ZrPd5As (P4/mmm) / r2SCAN / N_4d(E_F) of Zr in states/(eV·Zr atom): 0.39 / N_4d(E_F) of Pd in states/(eV·Pd atom): 0.22 / N_4s(E_F) of As in states/(eV·As atom): 0.12 / N_4p(E_F) of As in states/(eV·As atom): 0.52
CeEuPt2Ge4 (Amm2) / r2SCAN / nearest-neighbour Pt–Ge distance: 2.45 Å / nearest-neighbour Ce–Ge distance: 3.26 Å / nearest-neighbour Eu–Ge distance: 3.29 Å